DFT results

When a (110)-oriented film of Cu (approx. thickness 9 Å, Ni instead of the outermost Cu) is calculated with GGA-PBEsol, the spin polarization near the Fermi level is -49.12 % and the max. atomic spin moment m_s is 0.338 μB.
We ran r²SCAN+rVV10 on a neutral Ti interstitial in beta-TiCl3 (space group P63/mcm) (24-atom cell) (remark: doubtful) and found that its spin polarization near the Fermi level is 36.92 %.
When a (001)-oriented film of Sr2FeO4 (ca. 12 Å thick, in the ordered crystal's own setting, outermost Sr sites occupied by Mg) is calculated with GGA-PBE (remark: doubtful), the spin polarization near the Fermi level is -39.54 %.
We ran GGA-PBEsol on a (001) film of Fe (about 8 Å thick, with Ni for the outermost Fe) (remark: doubtful) and found that its spin polarization near the Fermi level is -28.92 %.